Calculated properties

When a Cu2BaAs2(1 0 1) slab (I4/mmm) (7.9-Å-thick slab) is calculated with DFT (PBEsol), the surface energy is 0.65 J/m².
We ran DFT (PBEsol) on a CuAl(11-20) slab (R-3m) (6.9-Å-thick slab) and found that its surface energy is 1.30 J/m².
When an ordered Mg0.25Zn0.75O(11-20) slab (P3m1) (6.6-Å-thick slab) is calculated with DFT (PBE), the surface energy is 0.98 J/m².
We ran rigid-ion Morse (force field) on a NiMgO2(11-20) slab (R-3m) (7.5-Å-thick slab) and found that its surface energy is 2.04 J/m².
When the (10-10) surface of MgCd2Zn3O6 (P31m) (10.2 Å film) is calculated with MACE-MPA-0 (machine-learned potential), the surface energy is 0.70 J/m².
When the (101) surface of InTe (I4/mcm) (8.1 Å film) is calculated with WC (remark: doubtful: it includes the strain energy of another functional's geometry), the surface energy is 0.49 J/m².
We ran SevenNet-0 (machine-learned potential) on a Ni3Hf(0001) slab (R-3m) (19.0-Å-thick slab) and found that its surface energy is 1.80 J/m².
We ran r2SCAN meta-GGA on a Sn4Pt(1 1 0) slab (Ccce) (5.6-Å-thick slab) and found that its surface energy is 0.53 J/m².